Simulation summary

Calculations on Sr<sub>2</sub>ZrAlO<sub>6</sub> [Fm-3m, cubic] with MACE-MPA-0 (machine-learned potential) yield a lowest Γ-point phonon frequency excluding acoustic modes (imaginary reported as negative) of -46.18 cm⁻¹. Calculations on Ti<sub>2</sub>GeSi<sub>2</sub> [Immm, orthorhombic] (on the lattice of Ti2PtSi2) with r²SCAN yield an average nearest-neighbour interatomic distance of 2.443 Å and an average distance from the Ge site to its 4 nearest neighbors of 2.401 Å.